TASK run on substitutional Sc on an Hf site near the amorphous HfO2/amorphous SiO2 interface, 7-coordinated site (all O) in amorphous HfO2, 0.0 Å away from interface 2 (remark: one site in one model; one charge is only metastable; the glass itself may hold the carrier; the same calculation in HSE06 missed its lab check) finished: (0/-1) charge transition level above the VBM of amorphous HfO2 = -0.19 eV